Computed values

At the hybrid DFT (HSE06) level, an Si₂=N• dangling bond with added F near the polar-face Si3N4/Al0.25Ga0.75N interface (1.8 Å into amorphous Si3N4 from interface 2 (N face, (000-1), of Al0.25Ga0.75N)) (remark: one site in one model; the site was built around H, so may be tight; a lower structure may be missing; the passivant doesn't stay bonded at the defect; the defect moves or rebonds away from this site; not checked against measurements) shows a F binding energy (positive if bound) relative to interstitial F 4.7 Å into amorphous Si3N4, Fermi level at mid-gap of Al0.25Ga0.75N of -0.39 eV and a fluorine binding energy relative to the interstitial 4.7 Å inside amorphous Si3N4, with the Fermi level at the Al0.25Ga0.75N conduction band minimum (positive if bound) of -0.39 eV.